Calculated properties

r2SCAN+rVV10 gives the band of the scissor of CH2 bonded to C and Zn (one mode per cell) at the reacting site after the step O-SiMe3* + ZnEt2 → O-ZnEt* + SiMe3Et (earlier: SiMe3(NMe2) binds at O-H and loses NMe2 as HNMe2) on α-cristobalite SiO2(101) with a single-silanol density of 4.9 nm⁻² (slab model with a cell area of 1.6 nm²) (remark: such values missed their lab check in r2SCAN+rVV10; the product may have lower forms) a wave number (harmonic) of 1459 1/cm.